Li3As (P6/mmm), neutral Li vacancy (6-fold site), 32-atom cell
functional: DFT (PBE)
remark: doubtful: the moment doesn't fit the electron count, so bands are partly filled on this k-mesh
cell spin magnetic moment: 0.525 μ_B
largest atomic spin magnetic moment: 0.062 μ_B

TiSiO4 (titanium orthosilicate) (#30), vanadium substituting for titanium, 1/4 substitution
functional: r2SCAN meta-GGA
cell spin magnetic moment: 1 μ_B
largest atomic spin magnetic moment: 0.989 μ_B

GaSe, neutral Ga-on-Se antisite in a sheet, 32-atom cell
functional: DFT-LDA
cell spin magnetic moment: 1 μ_B
largest atomic spin magnetic moment: 0.306 μ_B

ordered HfNCl0.5Br0.5 (#160), neutral vacancy on the hafnium sublattice (site 2 of 2), 24-atom simulation cell
functional: DFT-LDA
cell spin magnetic moment: 1.938 μ_B
largest atomic spin magnetic moment: 0.348 μ_B

PdSeO4 (palladium selenate) (#15), silver substituting for palladium, Ag doping level: 16.7%
functional: DFT (PBEsol)
cell spin magnetic moment: 0.999 μ_B
largest atomic spin magnetic moment: 0.378 μ_B

LiSr2CoN2 (P42/mnm), neutral Li-on-Co antisite, 24-atom cell
functional: DFT-LDA
cell spin magnetic moment: 6 μ_B
largest atomic spin magnetic moment: 1.467 μ_B

ordered Ge0.5Si0.5O2 (#65), silver substituting for silicon, 1/4 substitution
functional: DFT (PBEsol)
remark: doubtful
cell spin magnetic moment: 0.500 μ_B
largest atomic spin magnetic moment: 0.177 μ_B

ZrO2 (Ccce), Nb substituting for Zr, under +1.5% of biaxial strain in the (110) plane, 1 in 8
functional: WC
cell spin magnetic moment: 1 μ_B
largest atomic spin magnetic moment: 0.760 μ_B

calcite (calcium carbonate), copper substituting for calcium, Cu doping level: 16.7%
functional: PBE+U
cell spin magnetic moment: 1 μ_B
largest atomic spin magnetic moment: 0.728 μ_B

ordered In0.5Ga0.5S0.25Se0.75 (#156), lead substituting for indium (next to 1 Ga and 3 S), Pb doping level: 12.5%
functional: PBE+D3(BJ)
remark: doubtful: the moment doesn't fit the electron count, so bands are partly filled on this k-mesh
cell spin magnetic moment: 0.734 μ_B
largest atomic spin magnetic moment: 0.095 μ_B

YTiSi (#129), neutral interstitial hydrogen, 24-atom simulation cell
functional: DFT (PBE)
remark: doubtful
cell spin magnetic moment: 1.734 μ_B

ordered CsCl0.5Br0.5 (#123), neutral vacancy on the bromine sublattice, 32-atom simulation cell
functional: r2SCAN meta-GGA
cell spin magnetic moment: 1 μ_B
largest atomic spin magnetic moment: 0.012 μ_B

ordered Sn0.2Si0.8C (#119), neutral vacancy on the carbon sublattice (site 1 of 3), 50-atom simulation cell
functional: PBE+D3(BJ)
cell spin magnetic moment: 2 μ_B
largest atomic spin magnetic moment: 0.122 μ_B

Cd6S5Se (#156), phosphorus substituting for selenium, 1/4 substitution
functional: r2SCAN meta-GGA
remark: doubtful: the moment doesn't fit the electron count, so bands are partly filled on this k-mesh
cell spin magnetic moment: 0.778 μ_B
largest atomic spin magnetic moment: 0.240 μ_B

ordered In0.5Al1.5O3 (#146), neutral vacancy on the indium sublattice, 40-atom simulation cell
functional: DFT (PBEsol)
cell spin magnetic moment: 2.999 μ_B
largest atomic spin magnetic moment: 0.406 μ_B

ordered NaTa0.5Nb0.5O3 (#146), nitrogen substituting for oxygen (site 1 of 2), 1/18 substitution
functional: DFT (PBE)
cell spin magnetic moment: 1 μ_B
largest atomic spin magnetic moment: 0.507 μ_B

ordered Cd0.6Hg0.4S (#160), bismuth substituting for sulfur (site 1 of 5), Bi doping level: 5%
functional: DFT (PBEsol)
remark: doubtful: the moment doesn't fit the electron count, so bands are partly filled on this k-mesh
cell spin magnetic moment: 0.630 μ_B
largest atomic spin magnetic moment: 0.120 μ_B

Ba3In2O6 (#139), fluorine substituting for oxygen (next to 1 In), F doping level: 16.7%
functional: DFT (PBEsol)
remark: doubtful
cell spin magnetic moment: 0.445 μ_B
largest atomic spin magnetic moment: 0.077 μ_B

AgReO4 (silver perrhenate) (#88), neutral vacancy on the silver sublattice, 48-atom simulation cell
functional: r2SCAN meta-GGA
cell spin magnetic moment: 1 μ_B
largest atomic spin magnetic moment: 0.114 μ_B

Al3PSb2 (#8), tin substituting for aluminum (next to 2 P and 2 Sb), 1/15 substitution
functional: PBE+D3(BJ)
remark: doubtful
cell spin magnetic moment: 0.250 μ_B
largest atomic spin magnetic moment: 0.048 μ_B

ordered Hf0.25Zr0.25Ti0.5O2 (#35), bismuth substituting for hafnium, 1/4 substitution
functional: DFT (PBEsol)
cell spin magnetic moment: 0.998 μ_B
largest atomic spin magnetic moment: 0.107 μ_B

ordered Al0.5Ga0.5P (#115), neutral interstitial hydrogen, 32-atom simulation cell
functional: DFT-LDA
remark: doubtful
cell spin magnetic moment: 0.378 μ_B
largest atomic spin magnetic moment: 0.042 μ_B

Ag3CuI4 (#215), neutral interstitial hydrogen, 32-atom simulation cell
functional: r2SCAN meta-GGA
cell spin magnetic moment: 1 μ_B
largest atomic spin magnetic moment: 0.135 μ_B

ordered W0.5Mo0.5Se2 (#164), niobium substituting for tungsten, 1/6 substitution
functional: PBE+D3(BJ)
remark: doubtful
cell spin magnetic moment: 0.198 μ_B
largest atomic spin magnetic moment: 0.036 μ_B

Li8CeO6 (R-3), neutral Li vacancy (3-fold site), 30-atom cell
functional: DFT (PBEsol)
cell spin magnetic moment: 0.987 μ_B
largest atomic spin magnetic moment: 0.108 μ_B

ordered In0.5Ga0.5Te (#187), iron substituting for gallium, 1/8 substitution
functional: DFT-LDA
remark: doubtful: the moment doesn't fit the electron count, so bands are partly filled on this k-mesh
cell spin magnetic moment: 3.397 μ_B
largest atomic spin magnetic moment: 3.226 μ_B

rutile SnO2 (P42/mnm), neutral F interstitial, 24-atom cell
functional: WC
cell spin magnetic moment: 1 μ_B
largest atomic spin magnetic moment: 0.340 μ_B

CsHClF (#46), oxygen substituting for chlorine, 1/8 substitution
functional: r2SCAN+D4
cell spin magnetic moment: 1 μ_B
largest atomic spin magnetic moment: 0.319 μ_B

γ-sodium ferrite, nickel substituting for iron, 1/8 substitution
functional: DFT (PBEsol)
cell spin magnetic moment: 2 μ_B
largest atomic spin magnetic moment: 3.428 μ_B

ordered Ge0.5Si2.5N4 (#6), carbon substituting for nitrogen (site 3 of 8), 1/16 substitution
functional: DFT (PBEsol)
cell spin magnetic moment: 1 μ_B
largest atomic spin magnetic moment: 0.373 μ_B

TaRuSb (F-43m), Co substituting for Ru, 1 in 8
functional: DFT (PBEsol)
remark: doubtful: the moment doesn't fit the electron count, so bands are partly filled on this k-mesh
cell spin magnetic moment: 0.552 μ_B
largest atomic spin magnetic moment: 0.106 μ_B

Ti3Si3N8 (#174), gallium substituting for titanium, 1/6 substitution
functional: DFT-LDA
remark: doubtful: the moment doesn't fit the electron count, so bands are partly filled on this k-mesh
cell spin magnetic moment: 0.795 μ_B
largest atomic spin magnetic moment: 0.150 μ_B